When the V_O-N_O complex in wurtzite zinc monoxide (charge 0, spin 1/2, about Cs symmetry, nucleus: O with 4 Zn at 1.94 to 1.99 Å, 1.94 Å from the atom with the most spin, mean of 2 alike, the lower in isotropic coupling's size of 2 such) is calculated with PBEsol on HSE06 geometries (remark: this charge is never the stable one), the a_iso(¹⁷O) is -13.5 MHz, the ¹⁷O anisotropic HFCC A_aniso (A∥ = A_iso + 2A_aniso) is -3.15 MHz, the C_Q(¹⁷O) is -0.94 MHz and the atomic spin population (Voronoi partitioning) is 0.022 electrons.
When the gas-phase ion-pair formation e⁻ + Al(tBu) → Al⁺ + tBu⁻ + e⁻ is calculated with B2GP-PLYP-D3(BJ)//ωB97X-D3(BJ) (remark: not checked against measurements), the E_th (thermochemical, 0 K) is 8.46 eV.
When the reaction C2H4* + O* → CH2CH* + OH* on the Cu(111) surface is calculated with rev-vdW-DF2 (remark: not checked against measurements), the energy change of the surface reaction, each species adsorbed on its own is 0.11 eV.
We ran DFT-HSE06 on Ge_Zn in sphalerite (zinc(II) sulfide) (in its lowest form at each charge) (remark: not checked against measurements) and found that its relaxation volume (charge state +2, electron reservoir at the VBM) is 10.3 Å³, its relaxation volume ΔV_rel of the +2 charge state, Fermi energy at the conduction band edge is 30.5 Å³, its ∂E^f/∂ε_biax, (001) plane, tensile ε > 0, q = +2, E_F = VBM is -40 meV/% and its strain sensitivity of the charged-state formation energy at the VBM, q = +2, uniaxial tensile stress along [110], signed per unit tensile strain is -20 meV/%.
We ran rev-vdW-DF2 on the band of the antisymmetric C-H stretch of CH3 bonded to C (2 modes per cell) at the reacting site before the step Et* + H* → C2H6 (earlier: C2H6 dissociates at a bond to H) on bare Ru(0001) surface (1.0 nm² cell) (remark: not checked against measurements) and found that its per-cell infrared absorption intensity for light polarized normal to the surface is 3.7 km/mol.
When a shorted KNbO3 FeCAP (P4mm phase, (001) orientation) with NbO2-terminated SrNbO3(001) on both sides (17 cation planes thick, ending in KO, cubic perovskite SrNbO3 strained to fit the film, abrupt single-domain model, polarity named as it started) is calculated with r2SCAN+rVV10 (remark: the same calculation in HSE06 missed its lab check; the film lost most of its polarization as it relaxed; sensitive to the k-mesh; carriers spilled into the film in r2SCAN+rVV10, so barriers and fields reflect a pinned band edge, not the interface; rough, as the potential in the film isn't linear), the electron barrier height for polarization directed away from the interface is -0.46 eV, the Φ_n (P pointing toward the interface) is -0.45 eV, the hole Schottky barrier height with polarization pointing away from the interface is 2.40 eV and the hole barrier height for polarization directed toward the interface is 2.39 eV.
When the reaction MoCl5 → MoCl4* + Cl* at a full inhibitor layer of acetic acid (bound by AcOH + OH* → C2H3O2* + H2O; 4.1 per nm²), less one molecule per cell, on amorphous TiO2 with 4.1 OH/nm² (1.46 nm² cell, gas at 10 Pa) is calculated with transition-state theory on HSE06-D3(BJ)//r2SCAN+rVV10 (remark: not checked against measurements; one patch of a glass that a learned potential made; the product can fall back, so it assumes a further step that takes 1 s; with estimated vibrations), the log10(r_net / s⁻¹) per site at 250 °C, competing reactions neglected is -6.8, the log10(r_net / s⁻¹) per site at 400 °C, competing reactions neglected is -8.4 and the log10(r_net / s⁻¹) per site at 550 °C, competing reactions neglected is -9.4.
We ran ωB97M-V//ωB97X-D3(BJ) on gaseous OsI4 (name: osmium tetraiodide) and found that its Os 5d contribution to the hole orbital after ionisation without geometry relaxation is 55 %, its I 5p contribution to the hole orbital after ionisation without geometry relaxation is 44 % and its root-mean-square radius of the orbital emptied on vertical ionisation is 2.2 Å.
When the gas-phase reaction AuI → Au + I is calculated with a collision-limit estimate on ωB97M-V//PBE0-D3(BJ) (remark: not checked against measurements), the upper limit of log10 k∞ (k∞ in s⁻¹) at 200 °C is -9.4, the upper limit of log10 k∞ (k∞ in s⁻¹) at 300 °C is -5.3 and the upper limit of log10 k∞ (k∞ in s⁻¹) at 400 °C is -2.4.
We ran DFT-r2SCAN on Y6Pt13Ga4 in Im-3m (r2SCAN structure) and found that its mean Fermi velocity v_F is 4.64 ×10⁵ m/s.
When an F atom (bonded to 3 Co of the surface; one of 2 alike) of reacted SF6 (split into F4S (on Co) and 2 × F (on Co)) on pristine Co(0001) (coverage 1.19 per nm²) is calculated with r2SCAN ΔSCF on r2SCAN+rVV10 geometries (remark: not checked against measurements; other products may be lower), the F 1s BE shift (after adding the work function of the surface without adsorbates, reference: F attached to S in SF6 vapor) is -6.03 eV, the ΔBE_initial(F 1s) vs. F bonded to S in SF6(g), with Φ of the adsorbate-free surface added is -1.77 eV and the F 1s BE shift due to final-state effects, referenced to F bound to S in SF6 vapor (WF of the adsorbate-free surface added to the BE) is -4.26 eV.
When the RuO(OH)* + H* -> RuO* + H2O* step on the Al-terminated RuAl(100) slab is calculated with harmonic transition-state theory on RPBE//rev-vdW-DF2 (remark: a lower path, on which other bonds change too, may exist; a lower minimum than the products' lies just after the saddle; only an estimate, as no saddle converged), the log10 of the reverse rate constant in s⁻¹ at 300 °C, per site at unit coverages is 11.7.
When an O atom (neighbours Ga at 1.91 Å (which has 4 O), Zn at 1.99 Å (4 O), Zn at 1.99 Å (4 O), Zn at 2.07 Å (4 O); 2.94 Å from the defect) at an O vacancy (charge +1; the missing O was bonded to 1 In, 1 Ga and 1 Zn; nearest metals Ga at 1.7 Å, Zn at 1.9 Å, In at 2.3 Å, Ga at 2.8 Å and Ga at 3.3 Å) in low-density a-InGaZnO4 model with ρ = 5.53 g·cm⁻³ is calculated with LAK on r2SCAN geometries (remark: not checked against measurements; a learned potential made the glass; this form is never the stable one in HSE06), the ¹⁷O a_iso is -42.8 MHz, the ¹⁷O hyperfine coupling A_xx (smallest-magnitude principal value) is -32.5 MHz, the principal ¹⁷O hyperfine coupling constant of intermediate magnitude is -32.7 MHz and the largest-magnitude principal value of the ¹⁷O hyperfine tensor is -63.4 MHz.
When an In atom (bonded to 5 O and 1 H; to 5 O without the defect; 1.99 Å from the defect) at interstitial H (charge -1; as H on metal; nearest metals Ga at 1.8 Å, In at 2.0 Å, Ga at 2.8 Å, Ga at 3.0 Å and Ga at 3.2 Å) in amorphous multicomponent oxide with In, Ga and Zn cations in a mole ratio of 2:3:1 is calculated with DFT-r2SCAN (remark: not checked against measurements; a learned potential made the glass; usually not the lowest form at this charge; without the cell's charged background, about 0.2 eV higher per unit of positive charge; with the core hole its sign may differ), the In 1s BE shift (initial state only) vs. mean In BE of the defect-free film is 0.01 eV and the In 1s binding energy shift without final-state effects, relative to the same atom in the absence of the defect is -0.23 eV.
When the reaction C3H9OSi* + H2 → C3H10OSi + H* at a full inhibitor layer of (dimethylamino)trimethylsilane (bound by SiMe3(NMe2) + H* → SiC3H9* + C2H7N; 2.7 per nm²) on amorphous WO3 with 4.1 OH per nm² (a model of tungsten's native oxide) (1.46 nm² cell) is calculated with r2SCAN+rVV10 (remark: one patch of a glass that a learned potential made), the d_TS(H–O) of the bond formed in the reaction is 1.30 Å, the d_TS(H–W) of the bond formed in the reaction is 1.95 Å, the H-H separation in the transition state, bond broken in the reaction is 0.91 Å and the minimum possible magnitude of the transition state's imaginary frequency is 955 1/cm.
When Ru_i in 4H-carborundum in P6_3mc (4H polytype, charge +2, atom: Ru with 6 Si at 2.16 to 2.65 Å and 6 C at 2.19 to 2.22 Å, part of the defect) is calculated with r2SCAN ΔSCF (remark: such values missed their lab check, which had only other elements), the Ru 3d core-level binding energy shift relative to substitutional Ru on the Si site in charge state 0 is 1.54 eV, the Ru 3d initial-state CLS vs. Ru_Si (q = 0) is 1.41 eV and the final-state contribution to the Ru 3d core-level shift relative to Ru on the Si site in charge state 0 is 0.13 eV.